Simulation summary

Ta2Zr2In2AlGa (P4mm), 1 + 1 superlattice by r2SCAN → density ρ 9.493 g/cc, average distance from each atom to its closest neighbor 2.888 Å, cell length a 2.997 Å, c lattice constant 16.95 Å, Al–neighbour distance averaged over the 12 closest atoms 2.922 Å, Ga–neighbour distance averaged over the 12 closest atoms 2.898 Å
trigonal TaNbCr2C2 (P3m1) by r2SCAN → density ρ 9.372 g/cc, average distance from each atom to its closest neighbor 2.048 Å, cell length a 3.008 Å, c lattice constant 9.088 Å, Cr–neighbour distance averaged over the 3 closest atoms 1.988 Å
Al3Ga3N3P2As (Pm), 1 + 1 superlattice by r2SCAN → density ρ 4.237 g/cc, average distance from each atom to its closest neighbor 2.042 Å, cell length a 6.112 Å, b 3.527 Å, c lattice constant 8.527 Å, β (conventional cell) 91.20 deg
HfSnS4 (C2/m) by r2SCAN+D3(BJ) → density ρ 5.162 g/cc, average distance from each atom to its closest neighbor 2.542 Å, cell length a 13.35 Å, b 3.630 Å, c lattice constant 6.360 Å, β (conventional cell) 117.4 deg